## monoclinic ordered Zr$_{0.5}$Ti$_{0.5}$Te$_{2}$ in P2/m, sodium-on-titanium substitution, 1-in-4 replacement
rVV10 results
substitution energy: 1.6 eV